formula  space group  system  theory  antimony acceptor ionization energy [eV]  depth of the defect's deepest level from the nearer band edge [eV]
tetragonal Cu2 Ga1 In1 S4  #82  Sb substitutional on S (Sb_S)  r²SCAN+rVV10, against HSE06's band edges  1.20  0.51